| formula | case | theory | remark | result |
|---|---|---|---|---|
| hydroxylated (101) face of α-cristobalite SiO$_{2}$ with 4.9 OH nm⁻² present as single silanols | band of the O-H stretch of OH bonded to Si (2 modes per cell) at the reacting site before the step O-H* + SiMe2(NMe2)2 → O-SiMe(NMe2)2* + CH4, 1.6 nm² per periodic cell | rev-vdW-DF2 | not checked against measurements | out-of-plane IR intensity per cell 5.4 km/mol |
| otherwise H-covered Si(001)-2×1 | band of the Si-Si stretch of SiH3 bonded to Si (mixed with the motion of the slab's own bonds; one mode per cell) at the reacting site after the step Si2H6(g) → SiH3* + SiH3* (at the two atoms of one dimer (bare Si and bare Ge)), 2.4 nm² cell | DFT-PBEsol | not checked against measurements; the product may have lower forms; rough, from few k-points | in-plane IR intensity per cell (x + y) 1.3 km/mol |